amorphous Si3N4 with 4.3 NH2 and 4.3 NH per nm², etch step (*N)3Si(NH2) + HF(g) + HF(g) → (*N)2SiF(NH2) + *NH + HF(g) (HF breaking the Si-N back bond, with a second HF as the proton's relay), at a site where one Si atom starts bonded to N at 1.73, N at 1.73, N at 1.79, N at 1.79 Å, 1.16 nm² cell by transition-state theory on RPBE//r2SCAN+rVV10 (remark: r2SCAN+rVV10 missed its lab check on barriers; a higher saddle may lie on the way; its edge-sharing tetrahedra may be unusually reactive; one patch of a glass that a learned potential made; one site of one small amorphous model; the saddle may be that of another motion; the surface is metastable, as it has a lower form; this method's largest rise lies between other states) → base-10 logarithm of the forward rate constant in s⁻¹ at 25 °C, with the adsorbed state as the initial state 0.3